* CsNaO (cesium sodium oxide) in R-3m: rev-vdW-DF2 density 4.08 g/cm³, energy above competing phases 13 meV/atom
* K2Ta3Se9 (potassium tantalum selenide) in Amm2: r2SCAN density 5.34 g/cm³, energy above competing phases 15 meV/atom, cohesive energy 4.40 eV/atom, states at Fermi level 0.19 per eV per atom
* V2FePt3 in Cmmm: r2SCAN density 14.45 g/cm³, cohesive energy 5.74 eV/atom, states at Fermi level 0.589 per eV per atom
* CdGa2S4 (cadmium thiogallate) in P-3m1: r2SCAN density 4.06 g/cm³, energy above competing phases 78 meV/atom, cohesive energy 3.42 eV/atom; vs experimental value: CdGa2S4 (defect chalcopyrite, I-4): density = 4.03 g/cm³
* Mg-Zr-Ir-Ga compound MgZrIrGa in F-43m: r2SCAN density 9.55 g/cm³, cohesive energy 4.98 eV/atom
* LaAlSi (lanthanum aluminum silicide) in P-6m2: r2SCAN density 4.64 g/cm³, energy above competing phases 13 meV/atom, cohesive energy 4.80 eV/atom, states at Fermi level 0.23 per eV per atom
* LiN2P in I-42d: r2SCAN density 2.95 g/cm³, energy above competing phases -212 meV/atom, cohesive energy 4.60 eV/atom
* SrPa2O6 (strontium protactinium oxide) in P4/mmm: r2SCAN density 6.73 g/cm³, cohesive energy 7.20 eV/atom
* KCoF4 (potassium cobalt fluoride) in Cmc21: r2SCAN density 3.36 g/cm³, energy above competing phases 40 meV/atom, cohesive energy 4.03 eV/atom
* CdInAlTe4 (cadmium indium aluminum telluride) in Pc: r2SCAN density 5.19 g/cm³, cohesive energy 2.85 eV/atom
* LaBiNi2O6 (lanthanum bismuth nickel oxide) in R3: r2SCAN+U density 7.57 g/cm³
* Ac2NiPdO6 (actinium nickel palladium oxide) in P21/c: r2SCAN+U density 9.27 g/cm³, energy above competing phases -51 meV/atom